Calculated properties

Q: What does rev-vdW-DF2//r2SCAN+rVV10 give for the etch step (*O)3SiH + HF(g) + H2O(g) → (*O)3SiF + H2(g) + H2O(g) (HF replacing H, with H2O as the proton's relay) on α-cristobalite SiO2(101) with 4.9 single silanols per nm² (1.63 nm² cell) (remark: r2SCAN+rVV10 missed its lab check on barriers)?
A: The E$_{a}$ (from the adsorbed state) is 1.30 eV, the ΔE$_{TS}$ vs. isolated reactants is 0.00 eV and the reverse barrier from the adsorbed products is 2.09 eV.